Simulation summary

Formula & Space group & System & Theory & RPBE E_ad(CH3) [eV] \\
\hline
Ac1 In1 Ir1 Sn2 & P4/nmm & (101)-oriented surface & RPBE & 0.84 \\